Calculated properties

[r²SCAN+rVV10] Co3Mn4S6Br2 (P-4m2): net spin moment = 0.00 μB per atom
[DFT-r2SCAN] Ba2LuTaO6 (barium lutetium tantalate) (#14): net spin moment = 0.00 μB per atom
[DFT-PBE] Zr3Pt3In2Te (#44): net spin moment = 0.00 μB per atom
[DFT-r2SCAN] ZrGeTe (#139): net spin moment = 0.00 μB per atom
[optB88-vdW] As2Se2S (#36): net spin moment = 0.00 μB per atom
[DFT-r2SCAN] TlCaZrF7 (#63): net spin moment = 0.00 μB per atom
[DFT-r2SCAN] Ba4Cu3ReO12 (R-3m) (remark: the magnetic order is undecided): net spin moment = 0.10 μB per atom
[DFT-PBE] I-copper tungsten selenide: net spin moment = 0.00 μB per atom